With r2SCAN meta-GGA, we obtain for Ga$_4$V$_8$B$_3$C (space group R3m, No. 160) a crystallographic density D$_x$ of 6.210 g/cc, an average distance from each atom to its closest neighbor of 2.202 Å, an a-axis length of 5.879 Å, a lattice parameter c of 19.58 Å, a mean interatomic distance between carbon and its 6 nearest neighbouring atoms of 2.021 Å and a mean interatomic distance between boron and its 6 nearest neighbouring atoms of 2.066 Å.
With SOGGA, we obtain for Hf substituting for Ti in Ti3AuC (space group Pm-3m) (1 in 21) (remark: doubtful: it includes the strain energy of another functional's geometry) an energy of substitution of 0.17 eV.
With vdW-DF2, we obtain for Re substituting for Mn (site 1 of 2) in ZnMnSiO5 (space group P-1) (1 in 4) (remark: not the ground state) a net spin magnetisation per cell of 12 Bohr magnetons and a largest on-site spin moment of 3.353 Bohr magnetons.
Calculations on a Ge dopant on an Al site (Ge$_\text{Al}$) in AlNi$_4$PdP (space group P4/mmm, No. 123) (1/4 substitution) with DFT (PBEsol) yield an energy of substitution of 1.05 eV.
With MS0, we obtain for neutral O at an interstitial site (O$_\text{i}$) in Al$_5$CuTi (space group R3m, No. 160) (supercell of 28 atoms) a N(E) within ~0.4 eV of E$_F$ of 0.519 states/eV per atom.
Calculations on an As dopant on a P site (As$_\text{P}$) in ZnMgSi$_2$P$_4$ (space group I$\bar{4}$, No. 82) (1/16 substitution) with r2SCAN meta-GGA yield an a-axis length of 5.542 Å, a lattice parameter c of 10.45 Å, an average nearest-neighbor distance at the 4-coordinate dopant site of 2.423 Å and a lattice volume change on a per-atom basis of 0.739 %.
With r2SCAN+D3(BJ), we obtain for a sheet of Ti$_2$Hf$_2$Se$_7$Te (space group Pm, No. 6) (number of layers: 2) (remark: doubtful) a WF of 5.33 eV.
Calculations on a Bi dopant on a Si site (Bi$_\text{Si}$) (5-fold site) in CoGdSi$_3$ (space group I4mm, No. 107) (1/15 substitution) with r2SCAN meta-GGA yield a N(E) within ~0.4 eV of E$_F$ of 0.333 states/eV per atom, a spin polarization near E$_F$ of 2.36 %, a net spin magnetisation per cell of 34.84 Bohr magnetons and a largest on-site spin moment of 7.058 Bohr magnetons.